Computed values

Experimentally, Al0.5Ga0.5As (alloy, F-43m) has a thermal conductivity of 11 W/(m K) (alloy). Boltzmann equation in PET-MAD, on a structure that the potential relaxed and DFT didn't gives AlAs2Ga (I-42d) (temperature: 300) a mean lattice thermal conductivity at 300 K by the Boltzmann equation in a learned potential of 35.74 W/(m K), a lattice thermal conductivity in its best direction at 300 K by the Boltzmann equation in a learned potential of 36.19 W/(m K), a lattice thermal conductivity in its worst direction at 300 K by the Boltzmann equation in a learned potential of 34.83 W/(m K), a ratio of the best direction's lattice thermal conductivity to the worst's at 300 K by the Boltzmann equation in a learned potential of 1.04, a mean lattice thermal conductivity with one isotope of each element at 300 K by the Boltzmann equation in a learned potential of 36.22 W/(m K) and a mean width of the phonons, as a share of their frequency, at 300 K by the Boltzmann equation in a learned potential of 0.40 %.
Boltzmann equation in PET-MAD, on a structure that the potential relaxed and DFT didn't predicts that N2TiZn (P-4m2) (temperature: 300, grain: 20) has a mean lattice thermal conductivity at 300 K by the Boltzmann equation in a learned potential of 42.94 W/(m K), a lattice thermal conductivity in its best direction at 300 K by the Boltzmann equation in a learned potential of 47.71 W/(m K), a lattice thermal conductivity in its worst direction at 300 K by the Boltzmann equation in a learned potential of 33.38 W/(m K), a ratio of the best direction's lattice thermal conductivity to the worst's at 300 K by the Boltzmann equation in a learned potential of 1.43, a mean lattice thermal conductivity with one isotope of each element at 300 K by the Boltzmann equation in a learned potential of 45.80 W/(m K) and a mean width of the phonons, as a share of their frequency, at 300 K by the Boltzmann equation in a learned potential of 0.89 %.
In the lab, PtSe2 (P-3m1) shows a thermal conductivity of 40.42 W/(m K) (in the basal plane, 59 nm thick flake, from Eg mode, optothermal Raman). Boltzmann equation in PET-MAD, on a structure that the potential relaxed and DFT didn't predicts that PtSe2 (P63/m) (temperature: 300) has a mean lattice thermal conductivity at 300 K by the Boltzmann equation in a learned potential of 15.38 W/(m K), a lattice thermal conductivity in its best direction at 300 K by the Boltzmann equation in a learned potential of 32.14 W/(m K), a lattice thermal conductivity in its worst direction at 300 K by the Boltzmann equation in a learned potential of 7.00 W/(m K), a ratio of the best direction's lattice thermal conductivity to the worst's at 300 K by the Boltzmann equation in a learned potential of 4.59, a mean lattice thermal conductivity with one isotope of each element at 300 K by the Boltzmann equation in a learned potential of 15.97 W/(m K) and a mean width of the phonons, as a share of their frequency, at 300 K by the Boltzmann equation in a learned potential of 0.33 %.
Boltzmann equation in PET-MAD, on a structure that the potential relaxed and DFT didn't gives Sr3C4N2 (P21/c) (temperature: 300) a mean lattice thermal conductivity at 300 K by the Boltzmann equation in a learned potential of 1.70 W/(m K), a lattice thermal conductivity in its best direction at 300 K by the Boltzmann equation in a learned potential of 2.05 W/(m K), a lattice thermal conductivity in its worst direction at 300 K by the Boltzmann equation in a learned potential of 1.46 W/(m K), a ratio of the best direction's lattice thermal conductivity to the worst's at 300 K by the Boltzmann equation in a learned potential of 1.41, a mean lattice thermal conductivity with one isotope of each element at 300 K by the Boltzmann equation in a learned potential of 1.70 W/(m K) and a mean width of the phonons, as a share of their frequency, at 300 K by the Boltzmann equation in a learned potential of 4.66 %.